Calculated properties

| Formula | System | Theory | Remark | Result |
|---|---|---|---|---|
| CH3CH2CHC(a) → CH3CHCHC(a) + H(a) on the Ir(111) facet | - | rev-vdW-DF2 | this method missed its lab check | activation barrier from the adsorbed reactant 0.76 eV |
| C2H4(a) → CH2CH(a) + H(a) on the Cu(111) facet | - | harmonic transition-state theory on r2SCAN+rVV10//rev-vdW-DF2 | the same calculation in rev-vdW-DF2 missed its lab check on barriers | log10 of the forward rate constant in s⁻¹ (200 °C) 0.4; log10 of the forward rate constant in s⁻¹ (300 °C) 2.5; log10 of the forward rate constant in s⁻¹ (400 °C) 4.1; log10 of the backward rate constant in s⁻¹ (300 °C, per site at unit coverages) 6.3; log10 of the reaction probability per collision from the gas (300 °C) -7.7 |
| Si(110) covered by 1 ML H (one per top Si atom) | etch step (*Si)(*SiH)SiF2 + H2O(g) → (*Si)SiF2(OH) + *SiH2 (H2O breaking the Si-Si chain bond; once the site has reacted with 1 HF), 1.25 nm² cell | ωB97M-V//r2SCAN+rVV10 | r2SCAN+rVV10 missed its lab check on barriers | activation barrier (from the adsorbed state) 1.49 eV; transition-state energy (relative to the separated reactants) 1.26 eV; reverse barrier 1.44 eV |
| amorphous In-Zn oxide (In:Zn = 5:1) | In atom (bonded to 5 O; 3.26 Å from the defect) at interstitial H (charge +1; as a hydroxyl; nearest metals Zn at 2.6 Å, In at 2.7 Å, Zn at 2.8 Å, In at 2.9 Å and In at 3.2 Å) | HSE06 on r2SCAN geometries | such values missed their lab check, which had only other elements; a learned potential made the glass | quadrupole coupling C_Q of ¹¹⁵In -272 MHz |
| beta-Si3N4 | point defect As_N, charge -3, spin 1/2, on the N site with 3 Si at a mean 1.74 Å, about C1 symmetry, nucleus: Si with 3 N at 1.86 to 1.88 Å, 2.67 Å from the atom with the most spin | hybrid DFT (HSE06) | this charge is never the stable one; the isotropic part lacks core polarization | principal ²⁹Si hyperfine value (smallest in size) 11.2 MHz; principal ²⁹Si hyperfine value (middle in size) 50.0 MHz; principal ²⁹Si hyperfine value (largest in size) 53.1 MHz |
| gas-phase reaction WO2Cl2 + H2 → WO2HCl + HCl | - | PBE0-D3(BJ) | not checked against measurements | reaction enthalpy at 298 K 115.6 kJ/mol; reaction entropy at 298 K and 1 bar 34 J/(mol K) |
| free pair of neutral copper and selenium atoms | lowest electronic state found, relative to the separate atoms | scalar-relativistic r2SCAN | not checked against measurements | interaction energy (0.25 Å apart) 10061.2 eV; interaction energy (0.3 Å apart) 6642.9 eV; interaction energy (0.35 Å apart) 4391.3 eV; interaction energy (0.4 Å apart) 2998.7 eV; interaction energy (0.45 Å apart) 2133.3 eV; interaction energy (0.5 Å apart) 1560.9 eV |
| polar orthorhombic ZrO2 (S.G. 29, Pca21), 3.12% O site vacancies, uncompensated | (111) film at -2% biaxial strain, Zr32O62 cell | DFT (LDA) | not checked against measurements | lattice constant a 5.164 Å; lattice constant b 4.981 Å; lattice constant c 4.971 Å |